Simulation summary

HfGe2N4 (P63/mmc) by r2SCAN => net spin moment 0.00 μB per atom
rubidium magnesium hafnium oxide Rb2MgHfO4 (Pnnm, orthorhombic) by r2SCAN => net spin moment 0.00 μB per atom
iron scandium oxide FeSc3O6 (Ia-3, cubic) by HSE06 => volume per atom 11.5 Å³/atom
Ti-Nb-Al compound Ti2NbAl2 (C2/m, monoclinic) by r2SCAN => maximum on-site magnetic moment 0.43 μ_B, saturation magnetic polarisation J_s 0.00 T, absolute DOS spin polarization at E_F 0.00 %, energy gain of the FM state over the most stable alternative spin configuration -5 meV per magnetic atom
Co-Ni-Au compound Co16Ni8Au3 (P-3m1, trigonal) by r2SCAN => volume per atom 11.6 Å³/atom
Zr-Fe-Al compound Zr2Fe3Al (P6_3/mmc, hexagonal), double counting: fixed, bands: r2scan, kelvin: 600 by r²SCAN+DMFT at 600 K with a fixed double counting, paramagnetic => gap in the paramagnetic DMFT spectral function 0.0 eV, largest dynamically screened local magnetic moment along a single axis in the paramagnetic phase (DMFT) 0.83 μ_B, largest equal-time local moment along one axis in DMFT 1.92 μ_B
scandium tin boride Sc3Sn4B (P1, triclinic) by r2SCAN => heat of formation -0.52 eV atom⁻¹
Y2NbS5 (P1) by r²SCAN+rVV10 => mass density 4.53 g/cm3, ΔE vs. competing phases 46 meV atom⁻¹, E_coh per atom 5.79 eV atom⁻¹, electronic density of states at the Fermi level N(E_F) 0.05 per eV per atom
Y6Fe3Ni (Amm2) by r2SCAN => bulk elastic modulus 58 GPa
TlSr4Hf12TaO32 (P-1, triclinic) by HSE06 => net spin moment 0.00 μB per atom
AgZnBSe3 (Pc, monoclinic) by r²SCAN+rVV10 => mass density 5.78 g/cm3, ΔE vs. competing phases 39 meV atom⁻¹, E_coh per atom 3.56 eV atom⁻¹
strontium mercury sulfide SrHgS2 (R-3m, rhombohedral) by HSE06 => theoretical smallest direct gap 3.77 eV
KCaGd2Y3O5Br2Cl4 (Cm) by HSE06 => net spin moment 0.00 μB per atom
Th-Fe-Ni compound ThFe4Ni8 (I4/mmm, tetragonal) by r2SCAN => bulk elastic modulus 176 GPa
nickel iron oxide NiFe2O4 (I2_12_12_1, orthorhombic), transition: Curie by HSE06 fit to orders => Curie-Weiss temperature from HSE06 energy mapping -913 K
HoCdMnScO6 (R3) by r²SCAN+U => volume per atom 12.0 Å³/atom
calcium titanium oxide Ca4TiO5 (Cmcm, orthorhombic) by r²SCAN+U => mass density 3.68 g/cm3, ΔE vs. competing phases 143 meV atom⁻¹
calcium manganese gallium germanide CaMn3GaGe (P-6m2, hexagonal) by r2SCAN => mass density 5.32 g/cm3, ΔE vs. competing phases 137 meV atom⁻¹, E_coh per atom 3.35 eV atom⁻¹, electronic density of states at the Fermi level N(E_F) 0.49 per eV per atom
Cr2Si5O12 (Cmmm, orthorhombic) by r²SCAN+U => volume per atom 17.0 Å³/atom
barium cobalt indium oxide BaCoInO4 (P2_1/c, monoclinic) by r²SCAN+U => mass density 6.77 g/cm3, ΔE vs. competing phases 64 meV atom⁻¹
antifluorite K2ReCl6 (Fm-3m, cubic) by r²SCAN+rVV10 => mass density 3.45 g/cm3, ΔE vs. competing phases -102 meV atom⁻¹, E_coh per atom 3.60 eV atom⁻¹; vs experiment: density = 3.34 g/cm³ (298 K)
Ti2N2S (P6_3/mmc, hexagonal) by r2SCAN => volume per atom 12.0 Å³/atom
spinel ZnAl2S4 by DD-r²SCANH with spin-orbit coupling => DD-r2SCANH minimum direct gap minus fundamental gap 0.00 eV
sodium ytterbium magnesium sulfide Na2YbMgS3 (Pnma, orthorhombic), (101) slab by r2SCAN => surface formation energy 0.77 J/m²